andalusite (Al<sub>2</sub>SiO<sub>5</sub>), holes in the valence band / HSE06 + SOC / Seebeck coefficient α for a doping density of 1e+18/cm³ at 600 K: 776 μV K⁻¹ / Seebeck coefficient α for a doping density of 1e+19/cm³ at 600 K: 577 μV K⁻¹ / Seebeck coefficient α for a doping density of 1e+20/cm³ at 600 K: 380 μV K⁻¹ / Seebeck coefficient α for a doping density of 1e+21/cm³ at 600 K: 191 μV K⁻¹
AuAl<sub>5</sub>Te<sub>8</sub> in P-42m, #111 / r2SCAN+rVV10 and r2SCAN / mean longitudinal optical phonon energy: 28 meV
K<sub>2</sub>PdH<sub>4</sub> in I4/mmm, #139, temperature: 300 K / r2SCAN / κ<sub>L</sub> along a: 3.2 W/mK / lattice thermal conductivity along the b axis: 3.2 W/mK / lattice thermal conductivity along the c axis: 2.9 W/mK
ScMo in P4/nmm / r2SCAN / a-axis resistivity at 300 K: 15 μΩ·cm / electrical resistivity along the c axis at 300 K: 41 μΩ·cm
ordered Hf<sub>0.25</sub>Zr<sub>0.75</sub>O<sub>2</sub> in P1, #1 / r2SCAN / frequency of the strongest Raman-active phonon: 124 cm⁻¹ / area % of the strongest Raman peak: 14 / Raman scattering efficiency S of the strongest mode: 120 ×10⁻⁹ per cm per sr / total Raman scattering efficiency: 850 ×10⁻⁹ per cm per sr / isotropic average of the electronic dielectric tensor: 4.96
Ba<sub>4</sub>Mn<sub>3</sub>O<sub>7</sub>(BO<sub>3</sub>) in Amm2, #38 / r2SCAN+U / average on-site IFC (Ba): 123 N/m / average on-site IFC (Mn): 274 N/m / average on-site IFC (B): 590 N/m / average on-site IFC (O): 184 N/m
benitoite-type BaSnSi3O9, temperature: 300 K / r2SCAN / lattice contribution to the thermal conductivity: 3.4 W/mK / isotopically pure lattice thermal conductivity: 3.5 W/mK / lattice thermal conductivity at a grain size of 100 nm: 2.4 W/mK / lattice thermal diffusivity: 1.7 mm²/s / volumetric specific heat at constant volume: 1.96 MJ/(m³ K) / heat-capacity-weighted anharmonic linewidth (% of frequency): 1.7
Ag<sub>2</sub>CdSnSe<sub>2</sub>S<sub>2</sub> in Fmm2, #42 / r2SCAN+rVV10 and r2SCAN / maximum longitudinal piezoelectric modulus e: 0.32 C/m2 / largest longitudinal piezoelectric modulus d: 9.8 pC/N / maximum shear piezoelectric charge constant: 19.0 pC/N / hydrostatic piezoelectric strain coefficient (magnitude): 0.2 pC/N / maximum longitudinal piezoelectric voltage coefficient g<sub>33</sub>*: 93.7 mV m/N / max. thickness-mode k²: 1.3 %